{"compound": "gamma-GaSe", "space_group": "R3m", "method": "DFT (LDA)", "remark": "doubtful: it includes the strain energy of another functional's geometry", "relative energy E_rel (reference: P-6m2 structure) [meV atom⁻¹]": -0.85}
{"compound": "B2 TiCu", "system": "starting prototype: CsCl", "method": "EAM (force field)", "relative energy E_rel (reference: P-6m2 structure) [meV atom⁻¹]": -66.83}
{"compound": "BN", "space_group": "P63/mmc", "system": "started as NiAs type", "method": "DFT-r2SCAN", "remark": "doubtful: it includes the strain energy of another functional's geometry", "relative energy E_rel (reference: P-6m2 structure) [meV atom⁻¹]": 1969}